Computed values

- TiBaGe (P4/nmm, tetragonal), +1.6% (001) biaxial strain: revPBE density of states within about 0.2 eV of the Fermi level 1.175 states/eV per atom
- SnTaBa2O6 (P4/mmm, tetragonal), +1.2% (001) biaxial strain: WC (remark: doubtful) density of states within about 0.2 eV of the Fermi level 0.096 states/eV per atom
- SnTiS2Se2 (P3m1, trigonal): optB86b-vdW volume 23 Å³ per atom
- ordered SnS1.4Se0.6 (P3m1, trigonal), P3m1 configuration, 20% heteroatomic pairs: PBE+D3(BJ) energy of formation -0.5 eV per atom
- FeZrPb2O6 (Fm-3m, cubic): r2SCAN (remark: doubtful: it includes the strain energy of another functional's geometry) energy of formation -2.0 eV per atom
- PbHfCSn (R3m): r2SCAN+rVV10 volume 23 Å³ per atom
- ordered ZrSe0.75S0.25 (Pm-3m, cubic): r2SCAN (remark: without LO-TO splitting) top optical phonon 231 cm⁻¹
- ordered RbTa0.5Nb0.5O3 (P4/mmm, tetragonal): PBEsol (remark: doubtful) mean electron mass 0.39 electron masses
- GaSe, sheet, +0.8% biaxial strain in its plane: PBEsol energy relative to the unstrained cell 0.908 meV/atom, mean in-plane stress, positive in tension 0.728 N/m
- Si2GeO6 (C222, orthorhombic): PBEsol (remark: doubtful) longest distance from O to its first shell of neighbours 1.731 Å
- fcc Ag: rSCAN density of states within about 0.2 eV of the Fermi level 0.258 states/eV per atom, mean Fermi velocity 14.68 10⁵ m/s
- ZnPdMg2 (P4/mmm, tetragonal), +0.5% uniaxial deformation along [001]: revTPSS density of states within about 0.2 eV of the Fermi level 0.304 states/eV per atom